- TaSn₂S₂Se₄ [No. 156], neutral Ta vacancy, 36-atom cell, from the pure elements: PET-OMat-S (machine-learned potential) (remark: doubtful: it includes the strain energy of another functional's geometry) E_f 2.9 eV
- La₅Ru₂Au intermetallic [No. 69], neutral Ru vacancy, 32-atom cell, from the pure elements: r2SCAN E_f 1.2 eV
- Cd₂ZnSSe₂ [No. 156], neutral interstitial H, 36-atom cell, from the pure elements: r2SCAN E_f 2.3 eV
- PdNb₂Se₆ (palladium niobium selenide) [No. 12], neutral Se vacancy (site 1 of 3), 45-atom cell, from the pure elements: rVV10 E_f 2.3 eV